Computed values

| compound | case | method | remark | log10 of the rate constant of the reverse reaction in s⁻¹ at 250 °C | lg of the reactive collision probability at the surface at 250 °C |
|---|---|---|---|---|---|
| amorphous HfO₂ with no terminating surface groups | reaction HfCp(NMe2)3 → Hf(C5H5)(NMe2)2* + NMe2* (HfCp(NMe2)3 = (cyclopentadienyl)tris(dimethylamido)hafnium), 1.19 nm² slab cell, gas phase at 10 Pa | transition-state theory on rev-vdW-DF2//r²SCAN+rVV10 | this method missed its lab check on sticking probabilities; one patch of a glass that a learned potential made | 0.2 | 0.0 |